Ba6In2NF (Fm-3m, no. 225), under uniaxial strain of -1.2% in the [001] direction | PET-MAD-S 1.6 (machine-learned potential) | elastic strain energy: 0.699 meV per atom | uniaxial stress (+ tensile, − compressive): -0.572 GPa
InGa2N3 (Cm, no. 8), -3% equibiaxial strain in (001) | PET-OMat-S (machine-learned potential) | elastic strain energy: 25.28 meV per atom | average in-plane normal stress (+ tensile, − compressive): -10.71 GPa
RbAuSe (Cmcm, no. 63), +3% equibiaxial strain in (001) | PBEsol | elastic strain energy: 4.246 meV per atom | average in-plane normal stress (+ tensile, − compressive): 0.683 GPa
wurtzite GaN, -1% equibiaxial strain in (0001) | GFN1-xTB (tight binding) | elastic strain energy: 1.766 meV per atom | average in-plane normal stress (+ tensile, − compressive): -2.224 GPa
InAlB2Sb4 (Cm), -2% biaxial strain in the (001) plane | PET-OMAD-S (machine-learned potential) | elastic strain energy: 7.067 meV per atom | average in-plane normal stress (+ tensile, − compressive): -2.370 GPa
V2SiN2S2 (P-6m2), -1.6% biaxial strain in the (0001) plane | PBEsol | elastic strain energy: 9.968 meV per atom | average in-plane normal stress (+ tensile, − compressive): -9.041 GPa
RuFe2Pt (P4/mmm, no. 123), under uniaxial strain of +0.8% in the [110] direction | PET-OMat-S (machine-learned potential) | elastic strain energy: 0.515 meV per atom | uniaxial stress (+ tensile, − compressive): 1.586 GPa
HfWO5 (Pmn2_1, no. 31), -1% equibiaxial strain in (010) | PET-MAD-S 1.6 (machine-learned potential) | elastic strain energy: 3.081 meV per atom | average in-plane normal stress (+ tensile, − compressive): -3.623 GPa
cubic Ag2O, -0.8% equibiaxial strain in (001) | MACE-MPA-0+D3(BJ) (machine-learned potential) | elastic strain energy: 0.042 meV per atom | average in-plane normal stress (+ tensile, − compressive): -0.050 GPa
BaMnGe (P4/nmm, no. 129), -1.6% equibiaxial strain in (001) | CHGNet 0.3.0 (machine-learned potential) | elastic strain energy: 1.916 meV per atom | average in-plane normal stress (+ tensile, − compressive): -0.593 GPa
SrCuSb (P63/mmc), +2% uniaxial strain along [0001], other dimensions held | PBE | elastic strain energy: 1.980 meV per atom | uniaxial stress (+ tensile, − compressive): 1.212 GPa
Ti3VO8 (C2/m, no. 12), -1.5% equibiaxial strain in (100) | MACE-MPA-0 (machine-learned potential) | elastic strain energy: 4.268 meV per atom | average in-plane normal stress (+ tensile, − compressive): -4.228 GPa
CdHgSe2 (P-4m2), +1% biaxial strain in the (001) plane | r²SCAN | elastic strain energy: 0.639 meV per atom | average in-plane normal stress (+ tensile, − compressive): 0.384 GPa
Cd2AlNbS6 (R3, no. 146), +0.75% equibiaxial strain in (11-20) | PBE | elastic strain energy: 0.504 meV per atom | average in-plane normal stress (+ tensile, − compressive): 0.615 GPa
ordered Si0.5Ge0.5 (Cm, no. 8), +1.6% equibiaxial strain in (010) | r²SCAN | elastic strain energy: 6.644 meV per atom | average in-plane normal stress (+ tensile, − compressive): 3.064 GPa
ZrTi3O8 (C222), -1.5% uniaxial strain along [001] | PET-OMat-S (machine-learned potential) | elastic strain energy: 1.264 meV per atom | uniaxial stress (+ tensile, − compressive): -2.120 GPa
ordered Ga0.5Al0.5N (P3m1, no. 156), +1% equibiaxial strain in (10-10) | LDA | elastic strain energy: 2.752 meV per atom | average in-plane normal stress (+ tensile, − compressive): 4.054 GPa
BiSbTe3 (P3m1, no. 156), uniaxially strained by +4.5% along [11-20], zero transverse strain | MACE-MPA-0+D3(BJ) (machine-learned potential) | elastic strain energy: 13.19 meV per atom | uniaxial stress (+ tensile, − compressive): 2.765 GPa
Na2Mn2AsSb (P4mm, no. 99), under uniaxial strain of -1.2% in the [110] direction | PET-OMat-S (machine-learned potential) (remark: doubtful: it relaxed to a cell whose proportions differ from the given one's by over 8%) | elastic strain energy: 0.544 meV per atom | uniaxial stress (+ tensile, − compressive): -0.741 GPa
Pd5InAs (P4/mmm, no. 123), -1% equibiaxial strain in (001) | MACE-MPA-0 (machine-learned potential) | elastic strain energy: 1.801 meV per atom | average in-plane normal stress (+ tensile, − compressive): -1.763 GPa
Ti4CN3 (Cmmm, no. 65), +1.6% equibiaxial strain in (010) | PET-OMat-S (machine-learned potential) | elastic strain energy: 8.442 meV per atom | average in-plane normal stress (+ tensile, − compressive): 8.297 GPa
ordered W0.5Mo0.5Te2, sheet, biaxial in-plane strain ε = +2% | PBE | elastic strain energy: 10.48 meV per atom | average in-plane stress (tensile positive): 2.173 N/m
CdCl2-type NiCl2 (R-3m), -3% biaxial strain in the (0001) plane, other dimensions held | PET-OMat-S+D3(BJ) (machine-learned potential) | elastic strain energy: 13.74 meV per atom | average in-plane normal stress (+ tensile, − compressive): -4.066 GPa
osbornite (TiN), under uniaxial strain of -0.8% in the [001] direction | GFN1-xTB (tight binding) | elastic strain energy: 0.406 meV per atom | uniaxial stress (+ tensile, − compressive): -2.189 GPa
Ba2ZrPbO6 (Fm-3m, no. 225), -2% equibiaxial strain in (111) | PBEsol | elastic strain energy: 10.36 meV per atom | average in-plane normal stress (+ tensile, − compressive): -5.356 GPa
HfTiO4 (Pc), -1.6% biaxial strain in the (001) plane | PBEsol | elastic strain energy: 5.994 meV per atom | average in-plane normal stress (+ tensile, − compressive): -5.700 GPa
Mn2Cu2GeSb (Pmm2, no. 25), -1% equibiaxial strain in (100) | PET-OMat-S (machine-learned potential) | elastic strain energy: 1.188 meV per atom | average in-plane normal stress (+ tensile, − compressive): -1.280 GPa
hexagonal GeSb4Te7, +1% equibiaxial strain in (0001) | rVV10 | elastic strain energy: 1.351 meV per atom | average in-plane normal stress (+ tensile, − compressive): 0.649 GPa
GaAlO3 (R32, no. 155), -2% equibiaxial strain in (0001) | MACE-MPA-0 (machine-learned potential) | elastic strain energy: 11.93 meV per atom | average in-plane normal stress (+ tensile, − compressive): -10.47 GPa
NaYAsBr (R3m, no. 160), +2% equibiaxial strain in (0001) | PET-OMAD-S (machine-learned potential) | elastic strain energy: 5.482 meV per atom | average in-plane normal stress (+ tensile, − compressive): 1.571 GPa
ordered Hg0.5Zn0.5Te (R3m, no. 160), (0001)-plane biaxial strain: +3%, cell clamped out of plane | PET-OMAD-S (machine-learned potential) | elastic strain energy: 16.10 meV per atom | average in-plane normal stress (+ tensile, − compressive): 2.615 GPa
WSiC2 (P3m1, no. 156), -0.5% equibiaxial strain in (0001) | PBEsol | elastic strain energy: 0.813 meV per atom | average in-plane normal stress (+ tensile, − compressive): -2.299 GPa